Simulation summary

glassy InGaZnO<sub>4</sub>, O atom (bonded to 1 In and 2 Ga; 3.85 Å from the defect) at an O vacancy (charge 0; the missing O was bonded to 1 In, 1 Ga and 2 Zn; nearest metals In at 1.7 Å, Ga at 1.7 Å, Zn at 2.4 Å, Zn at 2.8 Å and In at 3.6 Å)
functional: LAK on r²SCAN geometries
remark: such values missed their lab check; a learned potential made the glass
C_Q (e²qQ/h) of ¹⁷O: 4.56 MHz

amorphous multicomponent oxide with In, Ga and Zn cations in a mole ratio of 2:3:1, O atom (neighbours Ga at 1.85 Å (which has 4 O), Ga at 2.01 Å (5 O), In at 2.15 Å (6 O); 2.48 Å from the defect) at an O vacancy holding one H (charge 0; as H on metal; the missing O was bonded to 1 In and 2 Ga; nearest metals In at 1.8 Å, Ga at 1.9 Å, Ga at 2.4 Å, Zn at 2.8 Å and In at 3.0 Å)
functional: HSE06 on r²SCAN geometries
remark: a learned potential made the glass; this form is never the stable one in HSE06
s-orbital spin population in the atom's PAW sphere: 0.003 electrons
p-projected spin density integrated over the atomic PAW sphere: 0.036 electrons

SiClN(CH<sub>3</sub>)<sub>2</sub>* → N(CH<sub>3</sub>)<sub>2</sub>* + SiCl* on Si-terminated RhSi(011) (MnP-type, b < a < c)
functional: harmonic transition-state theory on optB88-vdW//rev-vdW-DF2
remark: the same calculation in rev-vdW-DF2 missed its lab check on barriers; a lower minimum than the products' lies just after the saddle
log10 of the backward rate constant in site⁻¹ s⁻¹ at 300 °C and unit coverages: 11.4

wurtzite Al<sub>0.75</sub>Sc<sub>0.25</sub>N co-doped with Mg (8.33% of cation sites) and Zr (8.33% of cation sites), zero stress, single Al<sub>28</sub>Sc<sub>12</sub>Zr<sub>4</sub>Mg<sub>4</sub>N<sub>48</sub> SQS, monodomain state
functional: r2SCAN meta-GGA
remark: not checked against measurements
piezoelectric constant e<sub>33</sub>: 2.63 C/m2
piezoelectric constant e<sub>31</sub>: -0.72 C/m2
piezoelectric constant e<sub>15</sub>: -0.25 C/m2
effective e<sub>31</sub> of a clamped film: -2.48 C/m2

surface reaction AlH(CH<sub>3</sub>)<sub>2</sub>Br* → AlH(CH<sub>3</sub>)<sub>2</sub>* + Br* on the Al-terminated γ-TiAl(110) surface
functional: r²SCAN+rVV10//rev-vdW-DF2
remark: the same calculation in rev-vdW-DF2 missed its lab check; a bond is so stretched that an adsorbate may be little more than its pieces; the barrier may be far too high, as the path may not begin at the reactant's lowest pose; an earlier saddle may be higher; the slab's lower magnetic state isn't used
reaction barrier measured from the adsorbed reactant: 0.69 eV

Si(111) with every atop Si site capped by one H atom, ordered monolayer of the alkene C12H7F17 (Si-H* + R-CH=CH2 → Si-CH2CH2R*, R = 1H,1H,2H,2H-perfluorodecyl)
functional: rev-vdW-DF2
remark: this kind of calculation missed its lab check
most favourable monolayer density in terms of energy per molecule (of 2.23, 2.61 and 3.13): 3.13 molecules/nm²

fluorine-on-oxygen substitutional defect in amorphous indium-gallium-zinc oxide (In:Ga:Zn molar ratio of 5:1:3), O site originally coordinated by Ga (1.79 Å), Zn (1.88 Å) and In (2.10 Å), E<sub>F</sub> at the CBM, referenced to ½F<sub>2</sub> and ½O<sub>2</sub>
functional: r2SCAN meta-GGA
remark: a learned potential made the glass; not checked against measurements; one site in one model; in a larger cell the conduction band may take its electrons; includes a lasting rearrangement of the glass
formation energy in charge state -1: 1.06 eV

interstitial W inside the layer in free-standing monolayer 2H-WS2
functional: HSE06 hybrid DFT
remark: the same atoms are lower as another defect; such sites, shapes and spins missed their lab check
total spin magnetization for charge state +1: 1 Bohr magnetons
total spin magnetization for charge state 0: 0.0 Bohr magnetons
total spin magnetization for charge state -1: 1 Bohr magnetons

gas-phase ion-pair formation e⁻ + BCl2(OiPr) → BCl(OiPr)⁺ + Cl⁻ + e⁻
functional: B2GP-PLYP-D3(BJ)//ωB97X-D3(BJ)
remark: not checked against measurements
thermochemical threshold at 0 K: 7.76 eV

cubic trimolybdenum silicide [Pm-3n], H bound to the Si vacancy
functional: r2SCAN meta-GGA
remark: not checked against measurements
log10 of the vacancy concentration per host atom required to trap 50% of the H at 100 °C: -20.8
log10 of the vacancy concentration per host atom required to trap 50% of the H at 400 °C: -11.8
log10 of the vacancy concentration per host atom required to trap 50% of the H at 800 °C: -7.7

B2 NiAl [Pm-3m], Sb on Al's site
functional: r2SCAN meta-GGA
remark: not checked against measurements
isotropic elastic dipole (positive for lattice expansion): 8.6 eV

amorphous multicomponent oxide with In, Ga and Zn cations in a mole ratio of 3:1:2, O atom (bonded to 3 In and 1 Zn; 2.52 Å from the defect) at interstitial H (charge -1; as a hydroxyl; nearest metals Ga at 2.4 Å, In at 2.6 Å, Zn at 2.7 Å, In at 2.7 Å and In at 2.9 Å)
functional: HSE06 on r²SCAN geometries
remark: such values missed their lab check; a learned potential made the glass; metals trap two of the electrons, and in HSE06 such forms are almost never as stable as charge +1; includes a lasting rearrangement of the glass
C_Q (e²qQ/h) of ¹⁷O: 3.30 MHz